DFT results

Calculations on H2 adsorbed on the Ir (100) facet with rev-vdW-DF2 (remark: some starts fell apart, so it may be short-lived) yield a H–H bond length in the adsorbate of 0.76 Å.